Calculations on rhombohedral RhIr (space group R-3m, No. 166) (partner: sapphire(0001)) with r²SCAN+rVV10 yield a work of adhesion to sapphire(0001) by r2SCAN+rVV10 of 2.09 J/m² and a wetting ratio with sapphire(0001) by r2SCAN+rVV10 of 0.37.